Computed values

With GW (G0W0@r2SCAN), we obtain for YAlO3 (space group Pnma) a calculated band gap of 8.37 eV.